{"formula": "O vacancy in the vicinity of the a-InGa3Zn2O8/a-Al2O3 interface", "case": "2.4 Å into the amorphous InGa3Zn2O8 from interface 1, at a site bonded to 2 Ga + 2 Zn", "xc": "HSE06", "remark": "one site in one model; the glass itself may hold the carrier; includes a wider rearrangement of the stack; not converged with the cell's size; a lower structure may be missing; this method missed its lab check", "thermodynamic transition level ε(+2/0) relative to the valence band maximum of amorphous InGa3Zn2O8 [eV]": 2.63, "E_c − E(+2/0), amorphous InGa3Zn2O8 [eV]": 0.23, "thermodynamic transition level ε(+2/0) relative to the valence band maximum of amorphous Al2O3 [eV]": 2.38, "E_c − E(+2/0), amorphous Al2O3 [eV]": 3.06}
{"formula": "W_Ga with added H near the a-HfO2/a-InGa3Zn2O8 interface", "case": "1.5 Å into the amorphous InGa3Zn2O8 from interface 1", "xc": "r2SCAN", "remark": "one site in one model; a metastable level in HSE06; the glass itself may hold the carrier; includes a wider rearrangement of the stack; the same calculation in HSE06 missed its lab check", "thermodynamic transition level ε(+3/+2) relative to the valence band maximum of amorphous InGa3Zn2O8 [eV]": 1.65}